Calculated properties

Q: What does rev-vdW-DF2 give for a slab model of the (100) surface of gallium(III) antimonide (about 11 Å thick, with Bi for the outermost Sb)?
A: The mean nearest-neighbor separation is 2.889 Å, the thickness excluding van der Waals radii is 9.582 Å and the substituent–host NN distance in the slab is 2.929 Å.